formula & symmetry & case & functional & remark & result \\
\hline
2H-MoTe2 & P63/mmc & Ag on Mo's site & DD-RSH-CAM & this charge state isn't settled & Ag–Te nearest-neighbour bond length for charge -2 2.67 Å; off-centre displacement of the Ag atom at charge -2 0.57 Å; Ag–Te nearest-neighbour bond length for charge -4 2.66 Å; off-centre displacement of the Ag atom at charge -4 0.58 Å \\
cubic Mg3CdTe4 & P-43m, #215 & interstitial silver atom, atomically ordered alloy & DD-RSH-CAM & - & Ag–Te nearest-neighbour bond length for charge +1 2.84 Å \\